stannite SnCdAg2S4
functional: r²SCAN+rVV10
total magnetic moment per atom: 0.00 Bohr magnetons per atom

SrAuAs (P63/mmc), (11-23) surface
functional: r²SCAN
surface energy σ: 0.77 J m⁻²